{"compound": "CsOsF6", "space_group": "R-3m", "method": "OFR2", "remark": "doubtful", "hole eff. mass (directional harmonic avg.) [m_e]": 9.074}
{"compound": "YHCl2", "space_group": "P63/mmc", "system": "-0.5% uniaxial strain along [1-100]", "method": "rVV10", "hole eff. mass (directional harmonic avg.) [m_e]": 1.517, "strain-induced change in total energy [meV per atom]": 0.158, "applied uniaxial stress (σ > 0 for tension) [GPa]": -0.515}